{"compound": "restructured pre-fluorinated monoclinic ZrO2(-111) carrying F, following adsorption of 4.5 HF molecules per nm²", "system": "cell area 1.33 nm²", "method": "r2SCAN+rVV10", "remark": "a rebuilt layer, which a real surface needn't reach; from a provisional projection", "mean ICOHP of the intact back bonds to F before the modification (lifted surface Zr bonded to 2 F of the added atoms) [eV]": -2.97, "mean ICOHP of the intact back bonds to F after the modification (lifted surface Zr bonded to 2 F of the added atoms) [eV]": -3.38}